When Al substituting for Ga in La2GaTe (space group Cmcm) (1 in 8) is calculated with DFT (PBEsol), the substitutional energy is 0.49 eV.